First-principles data

MoNiPd [Pmmn], (032) surface, ISPIN = 1
functional: r2SCAN meta-GGA
remark: perhaps lowered by a distortion
γ_surf: 2.30 J/m2